Computed values

compound & method & remark & ω_max(Γ) [cm-1] \\
\hline
2H-tungsten telluride & r²SCAN+rVV10 & without LO-TO splitting & 247 \\